Calculated properties

r²SCAN predicts that orthorhombic Pd$_{3}$SrSi in No. 74 has a 4d orbital population per Pd atom (occupied states) of 9.4, an occupied Pd 4d band centre relative to E$_{F}$ of -3.07 eV, a 3p orbital population per Si atom (occupied states) of 3.0 and an occupied Si 3p band centre relative to E$_{F}$ of -3.40 eV.
HSE gives EuCrOsO6 in P-31c a calculated minimum direct band gap of 0.75 eV.
r²SCAN predicts that Ta4NiIr in I422 has a R at λ = 450 nm of 57 %, a R at λ = 550 nm of 57 %, a R at λ = 633 nm of 58 % and a R at λ = 650 nm of 58 %.
r²SCAN predicts that rhombohedral Ta$_{3}$TiSc$_{4}$N$_{8}$ in No. 166 (remark: metallic, and in good metals electrons carry most of the heat) has a B/G of 1.56, a P-wave velocity V$_{P}$ of 7.69 km/s, a speed of sound (transverse waves) of 4.52 km/s, an average speed of sound of 5.01 km/s, a θ$_{D}$ of 677 K and a minimum lattice contribution to the thermal conductivity of 1.9 W/(m K).